DFT results

Within harmonic transition-state theory on RPBE//rev-vdW-DF2, the reaction CH3CH2OH* → CH2CH2OH* + H* on Ru(0001) precovered with 9.8 CO per nm² (1.02 nm² cell) (remark: the reactant is unbound in this method, so this means little) is found to have a log10(k1/s⁻¹), forward step, T = 200 °C of -4.0, a log10(k1/s⁻¹), forward step, T = 300 °C of -1.2 and a log10(k1/s⁻¹), forward step, T = 400 °C of 0.8.
Within r2SCAN on HSE06 geometries, the complex formed by the vanadium interstitial and a substitutional Au dopant in Si-I (charge 0, spin 1, about C3v symmetry, nucleus: Si with 3 Si at 2.34 to 2.41 Å, 1 Au at 2.44 Å and 1 V at 2.74 Å, 2.74 Å from the atom with the most spin, mean of 3 alike) (remark: the isotropic part lacks core polarization) is found to have a Si-29 contact hyperfine constant of 28.5 MHz and a ²⁹Si anisotropic hyperfine parameter b (with A∥ = a + 2b) of 3.92 MHz.